Simulation summary

With SevenNet-l3i5 (machine-learned potential), we obtain for ZnPtMg in F4̄3m, No. 216 an arithmetic mean of the Voigt and Reuss shear moduli of 11.32 GPa, an E_Hill of 32.66 GPa, an elastic stiffness c11 of 111.8 GPa, an elastic stiffness c12 of 85.45 GPa, an elastic stiffness c44 of 10.23 GPa and a polycrystalline Poisson's ratio ν (Hill average) of 0.442.